Simulation summary

crystal & space group & system & functional & remark & result & experimental value \\
\hline
cristobalite silicon(IV) oxide(1 0 1) & P4_12_12, no. 92 & film thickness 4.1 Å & PBEsol & - & conduction band minimum below the vacuum level 2.8 eV & SiO2 (phase not stated): electron affinity 0.9 eV \\
B1 thorium(IV) carbide & - & - & rMS-RPBEl & - & electronic density of states near the Fermi level (within about 0.2 eV) 0.445 states/eV per atom; average Fermi velocity 4.136 10⁵ m/s & - \\
Ti2CN & P3m1, no. 156 & neutral nitrogen vacancy (V_N) (site 3 of 3), 48-site supercell & r2SCAN & - & electronic density of states near the Fermi level (within about 0.4 eV) 0.295 states/eV per atom & - \\
C11b Ti2Pd & - & lanthanum-on-titanium substitution (La_Ti), x_La = 25% & HSE06 & - & electronic density of states near the Fermi level (within about 0.4 eV) 0.856 states/eV per atom & - \\
CrRh(1 1 0) & P4/mmm, no. 123 & film thickness 9.2 Å & r2SCAN & - & total magnetic moment per atom 1.7 μB/atom & - \\
BiSb3S2Te4 & Pm, no. 6 & sheet, 1-layer slab & HSE06+D3 & - & calculated band gap 1.2 eV & - \\
cubic BaSnO3 & Pm-3m & S substituting for O, 16.7% S & PBEsol & - & calculated largest spacing between adjacent energy levels near the Fermi level 0.620 eV; calculated gap between the highest occupied and lowest unoccupied levels 0.620 eV & BaSnO3 (cubic perovskite, Pm-3m): band gap 2.99 eV (single crystal, 298 K, indirect, melt-grown, undoped, optical absorption) \\
IrRhNiAl3 & P3m1, no. 156 & - & PBEsol & - & electronic density of states near the Fermi level (within about 0.4 eV) 0.497 states/eV per atom & - \\
Y2IrGe & - & (010) film, film thickness ~8 Å, plane indexed on the ordered lattice, Co replacing the outermost Ir atoms & r2SCAN & - & work function φ 3.4 eV & - \\
Al3GaC3 & Pm, no. 6 & - & HLE16 & - & photon energy at which the absorption coefficient reaches 10 μm⁻¹ 3.556 eV; reflectance at 589 nm 24.83 %; n at 589 nm 2.986; k (589 nm) 0.005; n at 193 nm 2.386; k (193 nm) 2.030 & - \\
BaSrSeTe(11-20) & R3m, no. 160 & film thickness 9.3 Å & HSE06 & - & calculated smallest valence-to-conduction band gap at the same k-point 2.643 eV & - \\
HfNbTi2O8 & Cmmm, no. 65 & - & PBEsol & - & average volume per atom 11 Å^3/atom & - \\
Ni6AuZn5 & P2/m, no. 10 & neutral gold antisite on the nickel site (Au_Ni) (next to 2 Au, 4 Ni and 6 Zn), 24-site supercell & PBEsol & - & electronic density of states near the Fermi level (within about 0.4 eV) 0.402 states/eV per atom & - \\
Sc3RuGa2Al3(10-10) & P-62m, no. 189 & film thickness 22.9 Å & PBEsol & - & work function φ 3.7 eV & - \\
V2Ir9Zn & P4/mmm & Ti substituting for V, 1 in 8 & r2SCAN & - & energy of substitution -0.8 eV & - \\
WCo2Al(1 1 0) & P4/mmm, no. 123 & film thickness 3.8 Å & WC & doubtful: it includes the strain energy of another functional's geometry & γ_surf 2.9 J/m² & - \\
Cu2CdSiSe4 & Pmn21 & As substituting for Si, 1 in 4 & BLYP & - & calculated largest spacing between adjacent energy levels near the Fermi level 0.500 eV; calculated gap between the highest occupied and lowest unoccupied levels 0.000 eV & - \\
YZrAs & I4/mmm, no. 139 & - & HISS & - & calculated band gap 0.0 eV & - \\
SrSn4 & Cmcm & (110) surface, 4.6 Å film & r2SCAN & - & γ_surf 0.5 J/m² & - \\
Ca4Pd3Zn & Pmm2, no. 25 & - & r2SCAN & - & average volume per atom 24 Å^3/atom & - \\
AuGaTe3(0 1 0) & P-1, no. 2 & film thickness 12.8 Å & HISS & - & ionization potential 5.0 eV & - \\
NaBaHgBi & F-43m, no. 216 & neutral sodium antisite on the mercury site (Na_Hg), 32-site supercell & HSE06 & doubtful & calculated largest spacing between adjacent energy levels near the Fermi level 0.585 eV; total magnetization of the cell 1 Bohr magnetons; largest local spin magnetic moment μ_spin 0.016 Bohr magnetons & - \\
CuSbS & Pnma, no. 62 & - & PBEsol & - & average volume per atom 22 Å^3/atom & - \\
Ba2SnBi2(1 0 0) & P4/mbm, no. 127 & film thickness 8.4 Å & MGGAC & doubtful & electronic density of states near the Fermi level (within about 0.2 eV) 0.458 states/eV per atom & - \\